We ran DFT-r2SCAN on the (10-14) surface plane of titanium tungsten carbide (Ti2W3C3) (R-3m) and found that its surface energy is 2.1 J/m2.